Computed values

Q: What does r²SCAN give for Cl at a vacancy trap on the C sublattice of V2AlC (vanadium aluminum carbide) [P6_3/mmc, no. 194] (Cl neighboring 6 V, incl. C vacancy formation, μ_Cl from Cl2(g), μ_C from pure C) (remark: not checked against measurements)?
A: The dissolution energy neglecting zero-point vibrations is 3.80 eV and the ZPE-corrected solution energy is 3.86 eV.

Task: estimate the optB86b-vdW on r²SCAN geometries result for Ag_Nb in NbN (niobium nitride) [P-6m2, no. 187] (rich limits from the elemental reference phases or the onset of spontaneous vacancy formation, neglecting secondary compound phases) (remark: not checked against measurements).
Answer: heat of solution of bulk silver at the Nb-rich limit 4.94 eV and heat of solution of bulk silver at the N-rich limit 2.27 eV

Task: estimate the HSE06 on r²SCAN geometries result for interstitial Ag in amorphous HfSiO4 (net charge +2, Fermi energy at midgap, cell average over ground-state sites) (remark: not checked against measurements; a learned potential made the glass).
Answer: solution energy referenced to the isolated Ag atom 0.44 eV

Q: What does r²SCAN give for I at a vacancy trap on the Ni sublattice of Ni3Al (trinickel aluminide) [Pm-3m, no. 221] (11 Ni and 1 Al neighbouring I, after migration of one Al from its own sublattice to that of Ni, energy to create the vacancy included, I supplied by HI liberating H2, Ni removed to a pure Ni reservoir) (remark: not checked against measurements; run without spin, though r2SCAN would give the crystal moments)?
A: The dissolution energy neglecting zero-point vibrations is 3.14 eV and the ZPE-corrected solution energy is 3.16 eV.